Calculated properties

[r2SCAN] Cs₈Sb in I4/m: magnetization M = 0.0 Bohr magnetons per atom
[r²SCANh] ThAgNTe in P4/nmm: magnetization M = 0.0 Bohr magnetons per atom
[HSE06] TaAs₄O₈F in P4mm: magnetization M = 0.0 Bohr magnetons per atom
[HSE06+D3] AuAlSnTe4 in C2: magnetization M = 0.0 Bohr magnetons per atom
[r2SCAN] TaW8 in I4/mmm: magnetization M = 0.0 Bohr magnetons per atom
[r2SCAN] Ta₃B₂ in Cmmm: magnetization M = 0.0 Bohr magnetons per atom
[r2SCAN] HgTl₂S₄ in I4̄2m: magnetization M = 0.0 Bohr magnetons per atom
[r2SCAN] CuSrTeF in P4/nmm: magnetization M = 0.0 Bohr magnetons per atom